Calculations on the aqueous cleavage of the Si-N bond of SiF3-NHSiH3 (a cluster model of silicon nitride) by F⁻ (no further explicit waters, etchant at 1 mol/L, associative path) with DLPNO-CCSD(T)/CBS//B3LYP-D4 plus ωB97M-V/SMD solvation (remark: this method missed its lab check; the change with temperature is unreliable; rough, as its top isn't a saddle; with so few waters the separated reactants lie too high, so the etchant seems too reactive; ωB97M-V's Si-N barriers are far below those from measured etch rates) yield a log10(k_Eyring/s⁻¹) per bond at 80 °C with 1 mol/L etchant of -18.2. Calculations on the reaction CH3S* → CH3* + S* at a full inhibitor layer of methanethiol (bound by MeSH → CH3S* + ½ H2; 6.2 per nm²) on clean TiN (100) facet (1.78 nm² periodic slab model) with transition-state theory on optB88-vdW//r2SCAN+rVV10 (remark: r2SCAN+rVV10 missed its lab check on layers' densities and losses; the products may lie far above their lowest places) yield a log10 of the back-reaction rate constant in s⁻¹ at 250 °C of 6.1. With r2SCAN-D4//ωB97X-D3(BJ), we obtain for gaseous IrO(OH) (name: hydroxooxoiridium) (remark: not checked against measurements) a vertical ionization energy of 9.66 eV, an adiabatic IE of 9.66 eV, an EA_vert of 1.22 eV, an adiabatic electron affinity Eea of 1.89 eV and a vertical photodetachment energy of the anion of 2.20 eV. Calculations on Si_Hf in monoclinic hafnium(IV) oxide in P2₁/c (N↑ − N↓ equivalent to 0 μB at q = 0 and 1 μB at q = -1, higher-lying local minimum at q = 0) with HSE06 hybrid DFT (remark: one vibration describes it poorly; such values missed their lab check) yield a Huang–Rhys factor for lattice relaxation after the charge-state change -1 → 0, evaluated in charge state 0 of 48, a ħΩ (charge 0, 0/-1 configuration coordinate) of 41 meV and a ħΩ (charge -1, 0/-1 configuration coordinate) of 30 meV. Calculations on the reaction NH3* → NH2* + H* on Ru(0001) precovered with 0.6 cymene per nm² (1.59 nm² cell, cymene: p-cymene) with rev-vdW-DF2 (remark: this method missed its lab check on clean surfaces' barriers) yield an activation barrier relative to the adsorbed reactant of 1.27 eV and a reverse Ea relative to isolated adsorbed products of 1.48 eV. Calculations on gaseous TaCl3(NH2)⁻ (singlet, anion of: amidotrichlorotantalum) with B2GP-PLYP-D3(BJ)//ωB97X-D3(BJ) yield a ΔE_elec(triplet − singlet) of 0.18 eV. Calculations on the initial uptake of tetrakis(tert-butoxo)hafnium after the inhibitor aniline (100 Pa; a layer with a one-molecule gap in each cell wherever it stays) on bare Cu(111) versus amorphous Si3N4 with 4.3 NH2 and 4.3 NH per nm² (precursor at 10 Pa) with transition-state theory on rev-vdW-DF2//r2SCAN+rVV10 (no better than guessing on published processes) (remark: this method missed its lab check on sticking probabilities; first steps on ideal surfaces, not a film's selectivity; one patch of a glass that a learned potential made; the slab has a lower form; this approach missed its lab check on selectivity; uptake on Cu(111) is rough) yield a base-10 logarithm of the uptake rate on Cu(111) relative to Si₃N₄ at 150 °C of -2.0. Calculations on skutterudite LaOs₄As₁₂ (r2SCAN-optimized geometry) with r2SCAN meta-GGA yield a ρλ at constant λ of 31.3 ×10⁻¹⁶ Ω m². Calculations on Scᵢ in elemental silicon-I (charge +2, spin 1/2, about C3v symmetry, nucleus: Si with 4 Si at 2.35 to 2.36 Å, 4.55 Å from the atom with the most spin, mean of 3 alike) with DD-PBE0 on HSE06 geometries yield a Voronoi spin population of the atom of 0.005 electrons. With r2SCAN ΔSCF on r2SCAN+rVV10 geometries, we obtain for a Ti atom (in C4H12N2Ti; bonded to 2 N, and to 3 O of the surface) of the adsorbed product of the step O-H* + O-Ti(NMe2)3* → (O)2Ti(NMe2)2* + HNMe2 (earlier: Ti(NMe2)4 binds at O-H and loses NMe2 as HNMe2) on OH-terminated anatase TiO₂(001) (4.7 terminal OH nm⁻²) (at a coverage of 0.78/nm²) (remark: its lab check passed, but had no case like this; the real surface's full reconstruction is left out; the product may have lower forms; less sure for a transition metal in a compound) a Ti 2p3/2 BE shift from the substrate signal of -1.16 eV, a Ti 2p3/2 XPS shift due to initial-state effects, measured from the substrate's own peak of -1.16 eV and a final-state component of the Ti 2p3/2 CLS (referenced to the substrate line) of 0.00 eV. Calculations on scission of Ti(C₂H₅)(CH₃)Cl₂* into Ti(C₂H₄)(CH₃)Cl₂* and H* on γ-TiAl(110) terminated by Al with RPBE//rev-vdW-DF2 (remark: further bonds break past the saddle) yield an activation barrier relative to the adsorbed reactant of 0.95 eV. Calculations on Cᵢ in wurtzite aluminium nitride in P6₃mc with HSE06 hybrid DFT (remark: a lower state may be missing; this method missed its lab check on levels) yield a free-to-bound emission linewidth at 300 K (hole capture in charge state 0) of 0.87 eV. Calculations on rutile-phase TiO₂ containing 2 La in place of Ti and 2 Cl in place of O per 8 formula units (lowest-energy arrangement identified, zero stress, space group P1, ideal rutile cell setting with a ≤ b) with DFT-LDA (remark: not checked against measurements; the rutile cell is probably only metastable; the rutile cell is partly reconstructed) yield a lattice constant a of 5.133 angstrom, a cell length b of 5.144 angstrom, a lattice parameter c of 3.123 angstrom, a Vf.u. of 39.82 Å³ and a max. cell-angle deviation from 90° of 14.3 deg. Calculations on monoclinic (P21/c) ZrO2 with Al on 12.5% of the cation sites and W on 6.25% of the cation sites (stress-free, one quasi-random Zr26Al4W2O64 cell) with r2SCAN+rVV10 yield an effective coordination number of Al of 5.0, a mean Al bond length of 1.899 angstrom, an effective coordination number of Zr of 6.4, a mean Zr bond length of 2.125 angstrom, an effective coordination number of W of 5.3 and a mean W bond length of 1.917 angstrom. With LAK on r2SCAN geometries, we obtain for an In atom (bonded to 6 O; to 5 O without the defect; 3.56 Å from the defect) at an O vacancy holding one H (charge -1; as H on metal; the missing O was bonded to 2 In, 1 Ga and 1 Zn; nearest metals In at 1.5 Å, In at 1.8 Å, In at 2.6 Å, In at 2.8 Å and Ga at 3.4 Å) in a-InGaZnO (In:Ga:Zn = 2:3:1) (remark: such values missed their lab check, which had only other elements; a learned potential made the glass; metals trap two of the electrons, and in HSE06 such forms are almost never as stable as charge +1) a C_Q(¹¹⁵In) of 169 MHz. Calculations on the gas-phase ion-pair formation e⁻ + Ga(NEt2)3 → Ga(NEt2)2⁻ + NEt2⁺ (rearranged) + e⁻ with B2GP-PLYP-D3(BJ)//ωB97X-D3(BJ) (remark: not checked against measurements) yield an Eth (thermochemical, 0 K) of 6.76 eV. With DFT (PBEsol), we obtain for Cu_Sc at the Al₃Sc(111)/α-quartz SiO₂(0001) coincidence interface with O-terminated SiO₂ (0.87 nm² of interface per solute atom, surface cell ratio 3:4, relative rotation 30°, residual SiO₂ strain 1.7% / 1.7%) (remark: not checked against measurements; an idealized interface, with no sites tried inside the SiO2; the partner has distorted; a lower structure may exist; the solute relaxes over 1 Å off that site) a min E_seg vs. substitutional solute in bulk Al₃Sc (E_seg < 0: segregation favored) of -0.85 eV. Calculations on the gas-phase reaction SnH3(SiH3) → SnH2 + SiH4 with r2SCAN-D4//PBE0-D3(BJ) (remark: not checked against measurements) yield a ΔrH(298 K) of 109.9 kJ/mol. With LAK on r2SCAN geometries, we obtain for an O atom (bonded to 1 In and 3 Zn; 2.87 Å from the defect) at interstitial H (charge -1; as H on metal; nearest metals Zn at 1.6 Å, Zn at 1.8 Å, Zn at 1.8 Å, Zn at 2.5 Å and Zn at 3.3 Å) in amorphous oxide of In and Zn in the atomic ratio 1:3 (remark: such values missed their lab check; a learned potential made the glass; usually not the lowest form at this charge) a nuclear quadrupole coupling constant C_Q of ¹⁷O of 3.08 MHz. With HSE06 hybrid DFT, we obtain for C_N in boron nitride in F4̄3m (charge 0, spin 1/2, about C3v symmetry, nucleus: B with 1 C at 1.56 Å and 3 N at 1.56 to 1.59 Å, 1.56 Å from the atom with the most spin, mean of 3 alike) (remark: in a test radical the isotropic part was over 25% off the all-electron value) a ¹¹B isotropic HFCC of -9.09 MHz and a b(¹¹B) (A∥ = a + 2b) of 2.73 MHz. Calculations on ditantalum silicide in I4/mcm with PBEsol + defect scattering theory (remark: not checked against measurements; spin-orbit coupling would change it) yield a Δρ0 per at.% excess Si, Si_Ta antisite-compensated, dilute limit of 34.8 μΩ·cm. Calculations on the reaction Ni(CH2CHCH2)(Cp)* → Ni(CH2CHCH)(Cp)* + H* on Si-terminated NiSi2(111) with rev-vdW-DF2 (remark: this method puts whole depositions too far uphill) yield an energy change of the surface reaction, each species adsorbed on its own of -0.43 eV. Calculations on the reaction AlCpCl* → Al(Cp)* + Cl* on Al/Ir-terminated IrAl(110) with harmonic transition-state theory on RPBE//rev-vdW-DF2 yield a log10(kf/s⁻¹) at 200 °C of 6.2, a log10(kf/s⁻¹) at 300 °C of 7.7, a log10(kf/s⁻¹) at 400 °C of 8.8 and a base-10 logarithm of the per-site reverse rate constant in s⁻¹ at 300 °C and unit coverages of 8.7. With r2SCAN meta-GGA, we obtain for a Ga atom (bonded to 5 O at 1.91 to 2.02 Å) in amorphous In-Ga oxide (In:Ga = 1:5) (defect-free, quenched sample 2) (remark: such values missed their lab check; a learned potential made the glass) a ⁷¹Ga NMR quadrupolar coupling parameter C_Q of 14.9 MHz and a ηQ of 0.35.